* BaHgNiF6 (P-31c): r2SCAN+U Ni spin moment magnitude (with SOC) 1.75 μ_B, net spin moment μ_S from a spin-orbit calculation 2.00 μB per formula unit
* NpHI6 (C2/m): r2SCAN+rVV10 Np spin moment magnitude (with SOC) 2.57 μ_B
* CoNi3Pt (P21/m): r2SCAN meta-GGA Co spin moment magnitude (with SOC) 2.13 μ_B, Ni spin moment magnitude (with SOC) 0.82 μ_B, Pt spin moment magnitude (with SOC) 0.38 μ_B, net spin moment μ_S from a spin-orbit calculation 4.61 μB per formula unit
* K2Cm2Ti3O10 (I4/mmm): r2SCAN meta-GGA Cm-site μ_spin magnitude (incl. SO coupling) 6.39 μ_B
* NpSc2Ca3N6 (C2/m): r2SCAN meta-GGA Np spin moment magnitude (with SOC) 1.04 μ_B, net spin moment μ_S from a spin-orbit calculation 0.95 μB per formula unit
* Pt2Ni5V (Pbam): r2SCAN meta-GGA V spin moment magnitude (with SOC) 0.65 μ_B, Pt spin moment magnitude (with SOC) 0.16 μ_B, net spin moment μ_S from a spin-orbit calculation 2.20 μB per formula unit
* NbYbEu2O6 (P21/c): r2SCAN meta-GGA Eu spin moment magnitude (with SOC) 6.50 μ_B, Yb spin moment magnitude (with SOC) 0.46 μ_B, net spin moment μ_S from a spin-orbit calculation 13.06 μB per formula unit
* Yb5Sn3 (I4/mcm): r2SCAN meta-GGA Yb spin moment magnitude (with SOC) 0.09 μ_B, net spin moment μ_S from a spin-orbit calculation 0.08 μB per formula unit
* Al4Pt2Mn (R-3m): r2SCAN meta-GGA Mn spin moment magnitude (with SOC) 3.66 μ_B
* Pa2Tl2Se5 (Cmce): r2SCAN+rVV10 Pa spin moment magnitude (with SOC) 0.74 μ_B
* RuFeTa2 (Fm-3m): r2SCAN meta-GGA Fe spin moment magnitude (with SOC) 2.01 μ_B, Ru spin moment magnitude (with SOC) 0.16 μ_B, net spin moment μ_S from a spin-orbit calculation 1.70 μB per formula unit
* CrPtCuO6 (C2/c): r2SCAN+U Cu spin moment magnitude (with SOC) 0.79 μ_B, Pt spin moment magnitude (with SOC) 0.28 μ_B, Cr spin moment magnitude (with SOC) 1.69 μ_B, O spin moment magnitude (with SOC) 0.29 μ_B, net spin moment μ_S from a spin-orbit calculation 0.91 μB per formula unit
* Bi3FeZr5 (P-62m): r2SCAN meta-GGA Fe spin moment magnitude (with SOC) 2.38 μ_B
* PaKCsF6 (P-31c): r2SCAN meta-GGA Pa spin moment magnitude (with SOC) 0.74 μ_B, net spin moment μ_S from a spin-orbit calculation 0.95 μB per formula unit
* TiU3Sb5 (P63/mcm): r2SCAN+rVV10 U spin moment magnitude (with SOC) 2.32 μ_B, Ti spin moment magnitude (with SOC) 0.30 μ_B, net spin moment μ_S from a spin-orbit calculation 7.66 μB per formula unit
* PuRa2S6 (P42/nmc): r2SCAN+rVV10 Pu spin moment magnitude (with SOC) 3.94 μ_B
* AgPuSe2 (P-421m): r2SCAN+rVV10 Pu spin moment magnitude (with SOC) 4.64 μ_B, net spin moment μ_S from a spin-orbit calculation 4.85 μB per formula unit
* LiAc3Ru2O9 (P-3m1): r2SCAN meta-GGA Ru spin moment magnitude (with SOC) 1.10 μ_B, net spin moment μ_S from a spin-orbit calculation 3.99 μB per formula unit
* IrBr3Cl (Cc): r2SCAN+rVV10 Ir spin moment magnitude (with SOC) 0.26 μ_B
* Sn3MnCsO8 (P1): r2SCAN+U Mn spin moment magnitude (with SOC) 3.35 μ_B
* GaMnCrW (F-43m): r2SCAN meta-GGA W spin moment magnitude (with SOC) 0.54 μ_B, Cr spin moment magnitude (with SOC) 1.51 μ_B, Mn spin moment magnitude (with SOC) 1.19 μ_B, net spin moment μ_S from a spin-orbit calculation 2.01 μB per formula unit
* PuCsBr6 (R-3m): r2SCAN+U Pu spin moment magnitude (with SOC) 3.44 μ_B
* AmFr2Te3O12 (R-3m): r2SCAN meta-GGA Am spin moment magnitude (with SOC) 4.40 μ_B
* MnTl3Na3Br8 (R-3m): r2SCAN+U+rVV10 Mn spin moment magnitude (with SOC) 4.59 μ_B